## orthorhombic ZrMnSi (Pnma)
r2SCAN results
net magnetic moment: 0.00 μB/atom

## GeMo2O7 (Pnma)
r²SCAN+rVV10 results
remark: the magnetic order is undecided
net magnetic moment: 0.04 μB/atom

## rhombohedral BaFe2TiO6 (R-3m)
r²SCAN+U results
net magnetic moment: 0.00 μB/atom

## tetragonal Tc2ZnSi3 (P4mm)
r2SCAN results
net magnetic moment: 0.00 μB/atom

## cubic Cd4SnAs4 (P-43m)
r²SCAN+rVV10 results
net magnetic moment: 0.00 μB/atom

## MgTe (I41md)
r²SCAN+rVV10 results
net magnetic moment: 0.00 μB/atom

## hexagonal Ni3Ga2As (P-6m2)
r2SCAN results
net magnetic moment: 0.00 μB/atom

## orthorhombic Hf2Se5 (Pmm2)
r²SCAN+rVV10 results
net magnetic moment: 0.00 μB/atom

## LiLa3HfTiO9 (Pc)
r2SCAN results
net magnetic moment: 0.00 μB/atom

## rhombohedral FeNi4GeTe2 (R3m)
r2SCAN results
remark: the magnetic order is undecided
net magnetic moment: 0.00 μB/atom

## orthorhombic GaZr3N5 (Cmcm)
r2SCAN results
net magnetic moment: 0.00 μB/atom

## cubic VMn3C (Pm-3m)
r2SCAN results
net magnetic moment: 1.24 μB/atom

## tetragonal Ag7Sb (P4/mmm)
r²SCAN+rVV10 results
net magnetic moment: 0.00 μB/atom

## trigonal Li2Sr12Mn4Ru3O27 (P3)
r²SCAN+U results
net magnetic moment: 0.00 μB/atom

## Y2Mn2CoGa (C2/m)
r2SCAN results
net magnetic moment: 1.19 μB/atom

## trigonal Zn3InSi (P3)
r2SCAN results
net magnetic moment: 0.00 μB/atom

## triclinic IrO(NO3)2 (P1)
r²SCAN+rVV10 results
net magnetic moment: 0.05 μB/atom

## cubic Mg3NiO4 (Pm-3m)
r2SCAN results
net magnetic moment: 0.00 μB/atom

## orthorhombic GaTi2SiN5 (C222_1)
r2SCAN results
net magnetic moment: 0.00 μB/atom

## monoclinic CaAl2HfO6 (C2/c)
r2SCAN results
net magnetic moment: 0.00 μB/atom

## monoclinic Ba3Ru2P4 (P2_1)
r2SCAN results
net magnetic moment: 0.00 μB/atom

## trigonal Bi2Ge2Te5
vdW-DF3-opt2 results
net magnetic moment: 0.00 μB/atom

## monoclinic Cu3InO6 (C2/m)
r2SCAN results
net magnetic moment: 0.00 μB/atom

## orthorhombic CaNiAu5As3 (Cmc2_1)
r2SCAN results
net magnetic moment: 0.00 μB/atom